Computed values

We ran r2SCAN on Li2HPO4 (space group Pmn21) and found that its calculated bandgap is 6.0 eV.
We ran HSE06 with spin-orbit coupling on Pb₂InNbO₆ (space group Imm2) and found that its calculated bandgap is 3.7 eV.